Calculated properties

A Ti atom (bonded to 4 I, and to O of the surface) of intact adsorbed TiI4 on hydroxylated monoclinic HfO2(-111), with 2.3 terminal OH and 2.3 bridging OH per nm² (coverage 0.76 per nm²) was studied in r2SCAN+rVV10 (remark: a bond of the surface opens), where its d<sub>min</sub>(Ti–I) equals 2.67 Å, its largest bonded Ti–I distance equals 2.83 Å, its Ti–O bond length to the surface equals 1.74 Å and its height relative to the topmost heavy atom of the surface before adsorption equals 1.1 Å.